PBEsol gives Cr<sub>2</sub>Pd<sub>3</sub>Pt<sub>5</sub> in Pm (remark: not the ground state) a formation energy of -0.1 eV/atom.
r2SCAN gives BiCu<sub>2</sub>Sn in P-3m1 a formation energy of 0.1 eV/atom.
r²SCAN+rVV10 gives Ta2NiGe in P21/m a formation energy of -0.4 eV/atom.
PET-OMat-S+D3(BJ) (machine-learned potential) predicts that potassium trithiotellurite in P2<sub>1</sub>/c has a formation energy of -0.9 eV/atom.
mBEEF gives BaAuSn3 in I4mm (remark: doubtful: it includes the strain energy of another functional's geometry) a formation energy of -0.6 eV/atom.
LDA predicts that As<sub>3</sub>P<sub>2</sub>SbSc<sub>3</sub>Y<sub>3</sub> in Cm (remark: doubtful: it includes the strain energy of another functional's geometry) has a formation energy of -1.4 eV/atom.
r²SCAN+rVV10 gives SnPb2Ge2Si in Cm (remark: doubtful: it includes the strain energy of another functional's geometry) a formation energy of 0.2 eV/atom.
MACE-MPA-0 (machine-learned potential) predicts that C<sub>4</sub>HfNZr<sub>4</sub> in I4/mmm has a formation energy of -1.1 eV/atom.
r2SCAN gives F<sub>3</sub>In<sub>2</sub> in C2/m a formation energy of -2.3 eV/atom.
r2SCAN gives Ca<sub>6</sub>HfS<sub>2</sub>Se<sub>6</sub> in I4/mmm a formation energy of -2.2 eV/atom.
HSE06 gives Pb<sub>4</sub>S<sub>7</sub>Sn<sub>3</sub> in R3m a formation energy of -0.5 eV/atom.
r²SCAN+D3(BJ) predicts that Hf4ZrTiS2Se10 in P1 has a formation energy of -1.6 eV/atom.
PBEsol gives Al<sub>6</sub>AsP<sub>5</sub> in Cm a formation energy of -0.5 eV/atom.
optB88-vdW gives Ta5Ti3Si8 in Cm (remark: doubtful: it includes the strain energy of another functional's geometry) a formation energy of -0.4 eV/atom.
r2SCAN predicts that CaCdPd in Pnma has a formation energy of -0.6 eV/atom.
HSE06 gives CsCdTlCl6 in P312 a formation energy of -1.3 eV/atom.
HSE06 predicts that CaGeO3 wollastonite in P-1 has a formation energy of -2.4 eV/atom. In the lab, CaGeO3 (P-1) shows a formation enthalpy of -1285.3 kJ/mol, or -2.6642 eV/atom (triclinic, 298 K).
r²SCAN+D4 gives Cd<sub>3</sub>Cl<sub>2</sub>O<sub>2</sub> in P2<sub>1</sub>/c (remark: doubtful: it includes the strain energy of another functional's geometry) a formation energy of -1.3 eV/atom.
PET-MAD-S 1.6 (machine-learned potential) gives AsBa<sub>2</sub>Pd<sub>6</sub>Si in R-3m a formation energy of -0.7 eV/atom.
HSE06 gives At<sub>5</sub>Cs<sub>2</sub>Li<sub>3</sub> in C2/m a formation energy of -1.6 eV/atom.
MS-PBEl predicts that Sc4Ti4Si3Ge in I4mm (remark: doubtful: it includes the strain energy of another functional's geometry) has a formation energy of -0.7 eV/atom.
SevenNet-l3i5 (machine-learned potential) gives Ag2IrF6 in P-31m a formation energy of -1.3 eV/atom.
PET-MAD-S 1.6 (machine-learned potential) predicts that HfMoSi<sub>2</sub>Zr in Cmmm has a formation energy of -0.9 eV/atom.
PBEsol predicts that Sr2Zn2HgAl in P-6m2 has a formation energy of -0.3 eV/atom.
HSE06 predicts that Ga<sub>3</sub>InSe<sub>4</sub> in Pm-3m has a formation energy of -0.4 eV/atom.
LDA gives Li2SeO4 in P4122 (remark: doubtful: it includes the strain energy of another functional's geometry) a formation energy of -1.6 eV/atom. As measured, Li2SeO4 (R-3) has a formation enthalpy of -1127.7 kJ/mol (single crystal, 298.15 K, solution calorimetry).
PET-MAD-S 1.6 (machine-learned potential) predicts that GaAl2B2P3N2 in Imm2 has a formation energy of -0.3 eV/atom.
PBEsol predicts that NiSiZr in P6<sub>3</sub>mc has a formation energy of -0.9 eV/atom.
PET-OMAD-S (machine-learned potential) gives AuPdSn<sub>8</sub> in P2/c a formation energy of -0.2 eV/atom.
HSE06 predicts that HgSe<sub>4</sub>Zn<sub>3</sub> in Pmn2<sub>1</sub> has a formation energy of -0.7 eV/atom.
r2SCAN gives CdPb<sub>2</sub>S<sub>3</sub> in Immm a formation energy of -0.7 eV/atom.
PBEsol predicts that CaLaPt4In2 in P-6m2 has a formation energy of -0.8 eV/atom.